Compound  Functional  Remark  Result
amorphous Zn-In-Sn-Ga-O (cation ratio Zn:In:Sn:Ga = 49:24:14:13)  r2SCAN meta-GGA  a learned potential made the glass  static dielectric constant 13.3
amorphous Ag5Se95  r²SCAN with HSE06's shift  a learned potential made the glass  refractive index at 1550 nm 3.052
amorphous Zr41Si28Hf23Y8 oxide  r²SCAN with HSE06's shift  a learned potential made the glass  theoretical Tauc gap 5.45 eV; refractive index at 633 nm 1.948
amorphous IGTO (Sn:In:Ga = 80:13:7)  r2SCAN meta-GGA  a learned potential made the glass  static dielectric constant 15.8
amorphous Sn-In-W-O (cation ratio Sn:In:W = 44:36:20)  r²SCAN+rVV10  a learned potential made the glass  density 6.718 g/cm³; Young's modulus 98.5 GPa; mean coordination of the cations 5.65; mean bond length 2.053 Å; formation energy -1.89 eV/atom
amorphous Sn10Si5S85  r²SCAN with HSE06's shift  a learned potential made the glass  refractive index at 1550 nm 2.400
amorphous Zn-doped Al₂O₃ (21 cation % Zn)  r2SCAN meta-GGA  a learned potential made the glass  static dielectric constant 9.19
amorphous Zr75Ba25 oxynitride with 13% N  r²SCAN+rVV10  a learned potential made the glass  density 5.410 g/cm³; Young's modulus 94.6 GPa; mean coordination of the cations 6.34; mean bond length 2.324 Å; formation energy -3.28 eV/atom